SnTe2 (P2_1/c, #14) by rev-vdW-DF2 → enthalpy of formation -0.07 eV per atom
Ti2ZnGa (P4/mmm) by rSCAN → enthalpy of formation -0.40 eV per atom